At the r2SCAN+U level, Ni1 O6 Pd3 (Cmmm) shows an elastic shear modulus of 64.7 GPa, a Young's modulus of elasticity of 176 GPa, a Poisson ratio of 0.36, a density of 7.21 g cm⁻³, a K of 203 GPa and a universal anisotropy index (5G_V/G_R + K_V/K_R − 6) of 1.6.

At the r2SCAN+rVV10 level, Bi1 Nd2 Rb3 Se6 (C2/m) shows a ΔE(VB1–VB2) of 0.03 eV.

At the r2SCAN level, caesium chlorochromate (Pnma) shows an elastic shear modulus of 7.2 GPa, a Young's modulus of elasticity of 18.4 GPa, a Poisson ratio of 0.28, a density of 3.41 g cm⁻³, a K of 14.1 GPa and a universal anisotropy index (5G_V/G_R + K_V/K_R − 6) of 0.86.

According to r2SCAN, Al1 Rh3 Sc2 (Cmmm) has an unscreened free-electron (Drude) plasma energy of 2.36 eV, a lowest principal unscreened plasma frequency of 2.31 eV, a position of the lowest plasmon resonance of 14.08 eV, a plasmonic FOM (−Re ε/Im ε) at 633 nm of 0.18, a solar absorptance of an opaque sample of 44 % and a fraction of daylight transmitted by a 10-nm-thick film of 34 %.

At the r2SCAN level, ZrCrAl5 (P4/mmm) shows a n(Zr 4d) per atom summed over filled states of 3.4, a centre of gravity of the occupied Zr 4d states with respect to the Fermi energy of -2.62 eV, a n(Cr 3d) per atom summed over filled states of 5.4, a centre of gravity of the occupied Cr 3d states with respect to the Fermi energy of -2.06 eV, a n(Al 3p) per atom summed over filled states of 2.1 and a centre of gravity of the occupied Al 3p states with respect to the Fermi energy of -3.55 eV.

At the r2SCAN level, Zn2PbAs2 (P-3m1) shows an orbital-resolved DOS at E_F for Zn 3d (eV⁻¹ per Zn atom) of 0.002, an orbital-resolved DOS at E_F for Pb 6s (eV⁻¹ per Pb atom) of 0.013, an orbital-resolved DOS at E_F for Pb 6p (eV⁻¹ per Pb atom) of 0.10, an orbital-resolved DOS at E_F for As 4s (eV⁻¹ per As atom) of 0.004 and an orbital-resolved DOS at E_F for As 4p (eV⁻¹ per As atom) of 0.033.

At the r2SCAN level, Rh6PdPt2 (P42/mnm) shows an average Bader volume per Rh atom of 13.7 Å3, an average Bader volume per Pd atom of 13.9 Å3 and an average Bader volume per Pt atom of 15.9 Å3.

At the r2SCAN level, Cu6 Ga1 Pd12 (R-3) shows a resistivity × MFP, worst axis of 22.0 ×10⁻¹⁶ Ω m².

According to r2SCAN+U, O10 Pu4 Zr1 (R-3m) has a Bader partial charge averaged over Pu sites of 2.51 e, a Bader partial charge averaged over Zr sites of 2.71 e and a Bader partial charge averaged over O sites of -1.28 e.

At the r2SCAN+rVV10 level, UH12C8O6 (P-1) shows an elastic stiffness constant C44 of 76.3 GPa, an elastic stiffness constant C55 of 15.9 GPa, an elastic stiffness constant C66 of 13.1 GPa, an elastic stiffness constant C14 of -17.0 GPa, an elastic stiffness constant C15 of 3.6 GPa and an elastic stiffness constant C16 of -2.3 GPa.

At the r2SCAN level, Pd2 Sn2 Sr1 (C2/m) shows a compression modulus of 70 GPa.

At the r2SCAN level, Mg4 Ni1 Rh5 (P4/mmm) shows a CIELAB lightness L* of 82, a CIE 1976 a* coordinate of 0.00, a CIE b* of 2 and a C*_ab of 2.

At the r2SCAN level, Co1 Fe4 (I4/m) shows an elastic shear modulus of 85.7 GPa, a Young's modulus of elasticity of 223 GPa, a Poisson ratio of 0.30, a density of 8.12 g cm⁻³, a K of 186 GPa and a universal anisotropy index (5G_V/G_R + K_V/K_R − 6) of 0.66.

At the r2SCAN level, Ir1 Pt1 V1 Zn1 (P4mm) shows a V_zz at the V nucleus of 0.81 ×10²¹ V/m², a η_Q(V) of 0.00, a V quadrupolar coupling magnitude of 1.02 MHz, a highest ν_NQR(V) of 0.218 MHz, a V_zz at the Zn nucleus of -0.72 ×10²¹ V/m² and a η_Q(Zn) of 0.00.

At the r2SCAN level, CsPr(CO3)2 (P-1) shows a closest C–O contact distance of 1.27 Å, a closest Pr–O contact distance of 2.42 Å and a closest Cs–O contact distance of 2.99 Å.

According to r2SCAN, Al1 Cr1 Hf1 Ru1 (F-43m) has a net magnetization of 0.75 μB per atom.

At the r2SCAN level, Al5 Au2 Ca1 (Immm) (remark: metallic, and in good metals electrons carry most of the heat) shows a Pugh ratio (K/G) of 1.91, a P-wave velocity V_P of 5.03 km/s, a transverse wave speed c_T of 2.79 km/s, an average sound speed v_avg of 3.11 km/s, a Debye temperature T_D of 348 K and a minimal lattice thermal conductivity (k_min) of 0.83 W m-1 K-1.

At the r2SCAN level, Mn4 Pt15 Ta1 (P4/mmm) shows a heat of formation of -0.58 eV/atom.

At the r2SCAN+rVV10 level, C14H13O5P (P-1) shows a n(C 2p) per atom summed over filled states of 2.8, a band center ε_2p − E_VBM of occupied C states of -4.52 eV, a n(H 1s) per atom summed over filled states of 0.6, a band center ε_1s − E_VBM of occupied H states of -5.88 eV, a n(P 3p) per atom summed over filled states of 1.2 and a band center ε_3p − E_VBM of occupied P states of -6.55 eV.

At the r2SCAN level, Sc1 Zr3 (Pmm2) shows a V_zz at the Sc nucleus of 1.96 ×10²¹ V/m², a η_Q(Sc) of 0.72, a Sc quadrupolar coupling magnitude of 10.5 MHz and a highest ν_NQR(Sc) of 2.12 MHz.

At the r2SCAN+U level, Al1 Bi1 Mn1 O5 (Pbam) shows a V_zz at the Bi nucleus of -5.53 ×10²¹ V/m², a η_Q(Bi) of 0.69, a Bi quadrupolar coupling magnitude of 56.4 MHz, a highest ν_NQR(Bi) of 9.03 MHz, a V_zz at the Mn nucleus of -2.91 ×10²¹ V/m² and a η_Q(Mn) of 0.20.

At the r2SCAN+rVV10 level, F5 Se2 Si1 (C2/m) shows a n(Si 3p) per atom summed over filled states of 0.6, a centre of gravity of the occupied Si 3p states with respect to the Fermi energy of -7.30 eV, a n(Se 4p) per atom summed over filled states of 3.4, a centre of gravity of the occupied Se 4p states with respect to the Fermi energy of -3.60 eV, a n(F 2p) per atom summed over filled states of 5.6 and a centre of gravity of the occupied F 2p states with respect to the Fermi energy of -4.81 eV.

According to r2SCAN, Ir1 Pd1 Sb1 (P21/m) has a heat of formation of -0.25 eV/atom.

At the r2SCAN level, Bi1 Ga2 Ir1 O8 (Cmmm) shows an atomic volume of 11.1 Å^3/atom.